When Fe₆Co [R3̄] is calculated with DFT-r2SCAN, the Fe atomic magnetic moment μ(Fe) is 2.79 μ_B and the Co atomic magnetic moment μ(Co) is 1.99 μ_B.

We ran DFT-r2SCAN on EuNi₆S₈ [R3̄] and found that its Eu atomic magnetic moment μ(Eu) is 6.71 μ_B and its Ni atomic magnetic moment μ(Ni) is -0.23 μ_B.

When V4Mn3Rh [P4/mmm] is calculated with DFT-r2SCAN, the V atomic magnetic moment μ(V) is 1.91 μ_B and the Rh atomic magnetic moment μ(Rh) is -0.17 μ_B.

When Li₂Np₂VS₆ [C2/m] is calculated with DFT-r2SCAN, the Np atomic magnetic moment μ(Np) is 3.09 μ_B and the V atomic magnetic moment μ(V) is 2.18 μ_B.